With a fit to the RPA's screening (on r²SCAN's bands), we obtain for LiBF₄ in I4₁/a an inverse range of the screening of 1.52 Å⁻¹.
Calculations on Mg2NCl in P3m1 with DFT-r2SCAN yield a density of 2.86 g/cm³, an energy above competing phases of 15 meV/atom and a cohesive energy of 3.75 eV/atom.
Calculations on Li₄YNiSi₃ in P4/nmm with DFT-PBE yield a density of 3.07 g/cm³, an energy above competing phases of 44 meV/atom, a cohesive energy of 3.69 eV/atom and a states at Fermi level of 0.39 per eV per atom.
Calculations on LaSbOSe₂ in P2₁/m with DFT-HSE06 yield a volume of 25.0 Å³ per atom.